{"formula": "ScAgTiSeS3", "sg": "C2/m", "xc": "r²SCAN", "excess enthalpy over a mechanical mixture of Imma ScAgTiS₄ and Imma ScAgTiSe₄ [meV/atom]": 8.950}